compound; space group; theory; Fermi velocity [10⁵ m/s]
HoPtAl; Pnma; DFT (r2SCAN); 4.80